{"formula": "SrTi3Sb4", "sg": "Fmmm", "xc": "r2SCAN", "shear modulus [GPa]": 42, "Young's modulus [GPa]": 103}
{"formula": "Pd4Pt2Au3Bi", "sg": "I4/mmm", "case": "face: (0 0 1)", "xc": "r²SCAN+rVV10", "surface energy of the lowest termination of (001) [J/m²]": 0.68, "work function of the lowest termination of (001) [eV]": 4.12}
{"formula": "Tl2Sr11Zn23O36", "sg": "P1", "xc": "G0W0 from r²SCAN, before the exciton", "calculated band gap by G0W0, before the exciton [eV]": 2.75}
{"formula": "TaCoGe", "sg": "F-43m", "case": "hydrogen at an interstitial site", "xc": "r2SCAN", "change of the cell's net moment with one H atom added [μB]": 0.00}
{"formula": "LiCa6LaTi8O24", "sg": "Pm", "xc": "r2SCAN", "energy above competing phases [meV/atom]": 11}
{"formula": "NaPd4", "sg": "I4/m", "xc": "r2SCAN", "bulk modulus [GPa]": 122}
{"formula": "MgZnGa2Al2Te2Se6", "sg": "P-3m1", "xc": "r²SCAN+rVV10", "density [g/cm³]": 4.73, "energy above competing phases [meV/atom]": 63, "cohesive energy [eV/atom]": 3.55}
{"formula": "NaCa5GeAsO2", "sg": "Pmma", "xc": "HSE06", "calculated band gap [eV]": 0.69}
{"formula": "AcSi2", "sg": "P42/mmc", "case": "(110) surface", "xc": "r²SCAN+rVV10", "work function [eV]": 3.29}
{"formula": "Mg2ZnN2", "sg": "I4/mmm", "xc": "r2SCAN", "shear modulus [GPa]": 31, "Young's modulus [GPa]": 84}
{"formula": "AcCuTe2", "sg": "R-3m", "xc": "r²SCAN+rVV10", "magnetic moment [μB per atom]": 0.00}
{"formula": "CuZn3B6O13", "sg": "Cm", "xc": "r²SCAN+U", "volume [Å³ per atom]": 9.0}